DFT results

crystal; space group; case; method; remark; result
third transition state in the aqueous oxidation of the Si-Si bond of SiF3-SiH3 (a cluster model of silicon) by HO2⁻; -; "3 further explicit waters, etchant at 1 mol/L, multistep oxidation; at this point: Si-O breaks"; ωB97M-V/SMD//B3LYP-D4; -; "Si-Si Wiberg bond order (bond to the leaving group) 0.84; intrinsic atomic orbital charge on the central Si 1.64 e; intrinsic atomic orbital charge on the leaving Si 0.28 e"
InGaZnO4 with an amorphous structure; -; "O atom (bonded to 1 In, 1 Ga and 1 Zn; to 2 In, 1 Ga and 1 Zn without the defect; 3.15 Å from the defect) at an O vacancy holding one H (charge -1; as H on metal; the missing O was bonded to 1 In, 1 Ga and 1 Zn; nearest metals Zn at 1.7 Å, In at 1.9 Å, Ga at 2.3 Å, Ga at 2.6 Å and Ga at 3.1 Å)"; DFT (r2SCAN); "such values missed their lab check; a learned potential made the glass; it may ionize in a larger cell; metals trap two of the electrons, and in HSE06 such forms are almost never as stable as charge +1"; "quadrupole coupling C_Q of ¹⁷O -2.75 MHz; field-gradient asymmetry η 0.71"
bare Co(0001); -; "surface Co atom (bonded to 9 Co, and to C of the adsorbate; level with the adsorbate-free surface's top heavy atom; one of 2 alike) beside intact adsorbed Mo(C6H6)2, coverage 1.19 per nm²"; r2SCAN ΔSCF on r2SCAN+rVV10 geometries; "its lab check passed, but had no case like this; partly dissociated, with a bond stretched by over 18%; about the mean of a spin-split line"; "core-level Co 2p3/2 binding-energy shift (relative to the substrate's own line) -0.09 eV; initial-state part of the Co 2p3/2 shift (relative to the substrate's own line) -0.10 eV; final-state (screening) part of the Co 2p3/2 shift (relative to the substrate's own line) 0.01 eV"
F-terminated Si0.5Ge0.5(100)-(2×1) with one F per dimer atom; -; "etch step (*Si)SiF3 + *Ge-F → *Si-*Ge + SiF4(g), where the two that stay were already bonded before the step (SiF4 leaving, with a neighbour's F; once the site has reacted with 2 F2), at the Si that starts bonded to F at 1.56, F at 1.58, F at 1.60 and Si at 2.33 Å, whose 2.33 Å bond breaks, 1.22 nm² cell"; r2SCAN+rVV10; one random arrangement of the alloy; "Si-F distance at the transition state (a bond that the reaction forms) 1.80 Å; Ge-F distance at the transition state (a bond that the reaction breaks) 1.99 Å; Si-Si distance at the transition state (a bond that the reaction breaks) 2.58 Å"
LiF(100); -; ligand transfer F* + BFCl2 → Cl* + BF2Cl, which hands Cl to a top Li atom (originally bonded to 5 F), 1.18 nm² cell; rev-vdW-DF2//r2SCAN+rVV10; not checked against measurements; "energy of the most strongly bound state found (relative to the separated reactants) -0.89 eV; reaction energy (from the most strongly bound state found to the separated products) 0.67 eV"
PtAl2; Fm-3m; free-standing 1.25 nm thick (110) film, 6 atomic layers, 300 K, current along [001]; PBEsol on rescaled r2SCAN geometries; not checked against measurements; "ballistic conductance per width 12.3 G₀/nm; ballistic conductance per cross-sectional area 0.763 ×10¹⁵ S/m²; ratio to the bulk's ballistic conductance per area 0.828; ratio to the bulk's conductivity (at the same constant relaxation time) 0.640"
β-Ga2O3; -; Tc on Ga's site, charge +1, spin 3/2, on the Ga site with 6 O at a mean 2.00 Å, about Cs symmetry, nucleus: O with 2 Ga at 1.86 to 1.99 Å and 1 Tc at 1.97 Å, 1.97 Å from the atom with the most spin, mean of 2 alike; hybrid DFT (HSE06); -; "isotropic ¹⁷O hyperfine coupling a -1.84 MHz; axial ¹⁷O hyperfine coupling b (A∥ = a + 2b) -3.45 MHz; quadrupole coupling eQVzz/h of ¹⁷O 4.98 MHz; field-gradient asymmetry η 0.41; net spin on the atom (in its Voronoi cell) 0.104 electrons; net s spin on the atom (in its PAW sphere) 0.001 electrons"
amorphous Ga-Zn oxide (Ga:Zn = 5:1); -; O atom (neighbours Ga at 1.83 Å (which has 4 O), Ga at 1.84 Å (4 O)), defect-free, quenched sample 3, 1 eV broadening, energy scale calibrated to ZnO's measured peak; LAK with a full core hole on r2SCAN geometries; "not checked against measurements; a learned potential made the glass"; "peak cross-section of the O K-edge absorption (1st of 3 peaks) 1.36 Mb; peak cross-section of the O K-edge absorption (2nd of 3 peaks) 0.94 Mb; peak cross-section of the O K-edge absorption (3rd of 3 peaks) 0.41 Mb"